DFT results

Formula; Space group; Case; Theory; Cell volume per atom [Å³/atom]
ordered Ta8CuAuAl0.5Ga1.5; I422, #97; 4.5 GPa; GGA-PBEsol; 16
Sn3Ti2Se7Te3; P3m1, #156; -; r2SCAN+rVV10; 27
InAl4N2P3; R3m, #160; ε_biax = +2% in the (0001) plane; optPBE-vdW; 18
Pt2PbSi2; P63/mmc; -; r2SCAN+SOC; 18
NiPt3O8; P-3m1, #164; -; LDA+U; 10
RuCo6Ni; P4/mmm, #123; -; GGA-PBEsol; 11
BaSrNiSbO6; F-43m, #216; ε_biax = +2% in the (001) plane; r2SCAN meta-GGA; 13
Rb3KCa2Pb2; Pm; +1.5% biaxial strain in the (100) plane; PET-MAD-S 1.6 (machine-learned potential); 53